DFT results

Zr₆In₅Al (Immm, No. 71) by r2SCAN -> bulk modulus K 102 GPa